Computed values

1. KMoPO5Cl [P4/nmm], (100) surface, 6.4 Å film: hybrid DFT (HSE06) ionization potential 6.21 eV
2. triclinic CuV₂O₆ [P1̄], (110) facet, 6.4 Å film: DFT (r2SCAN) ionization potential 7.66 eV
3. RbNbS3 [Cmc21], (010) surface, 18.2 Å film: TASK ionization potential 4.69 eV
4. vacancy-ordered double perovskite Cs₂HfBr₆ [Fm3̄m], (111) facet, 18.7 Å film: r2SCAN+rVV10+SOC ionization potential 6.41 eV
5. tetragonal BiOBr [P4/nmm], sheet, 2 layers: DFT (LDA) ionization potential 7.20 eV [lab value: BiOBr (P4/nmm): ionisation energy = 5.94 eV (as-prepared powder, UPS)]
6. Fr₂PtI₆, film with its surfaces parallel to the (111) planes, about 13 Å thick (on the ordered crystal's own axes), with Cs for the outermost Fr: mBEEF ionization potential 5.95 eV
7. orthorhombic GeO₂ [Pna2₁], (010) facet, 10.8 Å film: BEEF-vdW ionization potential 8.22 eV
8. LaYS3 [P21/m], (110) surface, 10.6 Å film: DFT (PBEsol) ionization potential 5.85 eV
9. ScOI, Br_I (2-fold site) in a sheet, 25% Br: optB88-vdW (remark: doubtful) ionization potential 6.12 eV
10. monoclinic BeZn₃SeTe₃ [Cm], (010) facet, 4.1 Å film: hybrid DFT (HSE06) ionization potential 6.32 eV
11. orthorhombic Mg₂CdS₂Se [Cmc2₁], (010) facet, 3.6 Å film: MS0 ionization potential 6.36 eV
12. CdHg4Te5 [I-4m2], (100) surface, 6.9 Å film: DFT (r2SCAN) ionization potential 5.11 eV
13. rhombohedral LiAuH₂ [R3̄m], (112̄0) facet, 11.0 Å film: DFT (LDA) ionization potential 5.14 eV
14. orthorhombic Cu₂GeSSe₂ [Cmc2₁], (100) facet, 5.8 Å film: vdW-DF2 ionization potential 5.44 eV
15. hexagonal YHBrI [P6₃mc], nanosheet, 2 layers: r2SCAN+D3(BJ) (remark: doubtful) ionization potential 6.17 eV
16. tetragonal Sr₂MnO₃F [P4/nmm], (100) facet, 9.5 Å film: hybrid DFT (HSE06) (remark: not the ground state) ionization potential 3.54 eV
17. Sc2BiSbTe6, sheet: LAK (remark: doubtful) ionization potential 5.98 eV
18. tetragonal CaAl₂Se₄ [I422], (100) facet, 7.4 Å film: hybrid DFT (HSE06) ionization potential 6.86 eV
19. tetragonal MgHg₄Se₅ [I4̄m2], (100) facet, 8.7 Å film: DFT (PBEsol) ionization potential 5.45 eV
20. Mn₂CoO₆, neutral Co_Mn in a sheet, 27-atom cell: r2SCAN+rVV10 (remark: not the ground state) ionization potential 8.37 eV
21. monoclinic Pb₃SSe₂ [P2₁/m], (010) facet, 8.5 Å film: TPSS ionization potential 4.60 eV
22. pyrite-type SiN₂, (001) facet, 8.9 Å film: hybrid DFT (HSE06) ionization potential 6.66 eV
23. ZrS₂, nanosheet: DFT (PBEsol) ionization potential 6.38 eV
24. orthorhombic Sr₂ZnPAs [Cmc2₁], (110) facet, 16.3 Å film: optB86b-vdW ionization potential 2.96 eV